Calculations on LaCrC2 (space group Amm2) (at 8 GPa) with PBEsol+SOC yield a maximum local spin moment of 1.291 μB and a largest single-atom μ_orb (magnitude) of 0.008 μB.
With r2SCAN meta-GGA, we obtain for Cs3FeSe4 (space group I4/mmm) (remark: not the ground state; doubtful: the cell isn't fully relaxed) a maximum local spin moment of 3.162 μB.
With LAK, we obtain for Mg5O6V (space group C2/m) a maximum local spin moment of 2.627 μB.
Calculations on CsMnBiCl6 (space group P312) with PBEsol+SOC yield a maximum local spin moment of 4.401 μB and a largest single-atom μ_orb (magnitude) of 0.004 μB.
With DFT (PBEsol), we obtain for Sr2UCu2S5 (space group C2/m) a maximum local spin moment of 1.733 μB.
With DFT-LDA, we obtain for CrF6Hf (space group I4/mmm) (FM state) a maximum local spin moment of 3.317 μB.
Calculations on CmO2 (space group Fm-3m) (-1% equibiaxial strain in (111)) with EV93 yield a maximum local spin moment of 6.286 μB.
Calculations on oxygen (space group P42/mnm) (P = 1.5 GPa) with PBEsol+D3 yield a maximum local spin moment of 0.624 μB.
Calculations on CuO2Sn (space group C2/m) (-3% equibiaxial strain in (010)) with HSE06+D3(BJ) yield a maximum local spin moment of 0.705 μB.
Calculations on La2VNiO6 (space group R-3) with MS-B86bl (remark: not the ground state) yield a maximum local spin moment of 1.603 μB.
With PBE+U, we obtain for Eu3RhB4 (space group Immm) a maximum local spin moment of 6.780 μB.
Calculations on MnZn2WO6 (space group P1) (spins parallel) with BLYP yield a maximum local spin moment of 4.432 μB.
Calculations on O4Rb4Ru (space group C2/m) with DFT-LDA yield a maximum local spin moment of 1.213 μB.
With r2SCAN meta-GGA, we obtain for NaFeSb2O6 (space group R3) (remark: not the ground state) a maximum local spin moment of 4.075 μB.
With r2SCAN meta-GGA, we obtain for MnSe3V (space group P21/m) (biaxially strained by +2.25% in the (001) plane, cell otherwise fixed) a maximum local spin moment of 3.865 μB.
Calculations on C10H2CuF12O4 (space group P-1) (P = 1 GPa) with optB86b-vdW yield a maximum local spin moment of 0.564 μB.
Calculations on Cl6Na2Os (space group R-3) (-0.5% equibiaxial strain in (0001)) with optPBE-vdW yield a maximum local spin moment of 1.453 μB, a strain energy of 0.340 meV per atom and a direction-averaged in-plane stress σ_ip (positive for tension) of -0.221 GPa.
With WC, we obtain for CuMn2Se4 (space group Fd-3m) (two-up, two-down spin sequence) a maximum local spin moment of 2.681 μB and an E − E(FM start) of 17.34 meV per Mn atom.
Calculations on C2N2NiSSe (space group Cm) (parallel spin alignment) with r2SCAN+rVV10 yield a maximum local spin moment of 1.436 μB.
Calculations on GdO4Y (space group C2/m) (C2/m configuration, 64% heteroatomic pairs) with HSE06 hybrid DFT yield a maximum local spin moment of 6.842 μB.
With DFT (PBEsol), we obtain for Ag2MnSn (space group Fm-3m) a maximum local spin moment of 3.874 μB.
Calculations on ClCr2ISe2 (space group Pmm2) with HSE06 hybrid DFT yield a maximum local spin moment of 3.141 μB.
With HSE06 hybrid DFT, we obtain for HfO4V (space group C2/m) (+1.6% equibiaxial strain in (001)) a maximum local spin moment of 1.016 μB, a strain energy of 6.032 meV per atom and a direction-averaged in-plane stress σ_ip (positive for tension) of 4.852 GPa.
With HSE06 hybrid DFT, we obtain for manganese(III) sulfide (space group R-3c) (-0.5% equibiaxial strain in (0001)) a maximum local spin moment of 3.464 μB.
Calculations on ScNi2TaO6 (space group R3) with AM05 yield a maximum local spin moment of 1.355 μB.
Calculations on Cs2H6MnNa (space group P-3m1) (-1.5% equibiaxial strain in (0001)) with AM05 yield a maximum local spin moment of 1.584 μB, a strain energy of 0.931 meV per atom and a direction-averaged in-plane stress σ_ip (positive for tension) of -0.497 GPa.
With HSEsol, we obtain for Cr3Te2Se2 (space group C2/m) (spins ferromagnetic) a maximum local spin moment of 3.629 μB.
Calculations on BaCr2O5 (space group Pmmn) (+3% strain applied along the [001] axis) with HSE06 hybrid DFT (remark: doubtful: the result may have an error that comes from the set-up or the analysis) yield a maximum local spin moment of 1.639 μB.
Calculations on RbNa2MnO4 (space group I-4) (on the lattice of RbNa2ReO4) with r2SCAN meta-GGA yield a maximum local spin moment of 1.701 μB.
With HISS, we obtain for AlCrGaInO6 (space group R3) (spiral order, spins rotating in 120° steps) a maximum local spin moment of 2.441 μB and an E − E(FM start) of 0.290 meV per Cr atom.
With optB88-vdW+U, we obtain for BiFeNbO6Sr (space group R3) a maximum local spin moment of 3.728 μB.
Calculations on BrMnS2Sb (space group C2/m) (-1% equibiaxial strain in (001)) with r2SCAN meta-GGA yield a maximum local spin moment of 4.480 μB, a strain energy of 1.360 meV per atom and a direction-averaged in-plane stress σ_ip (positive for tension) of -0.921 GPa.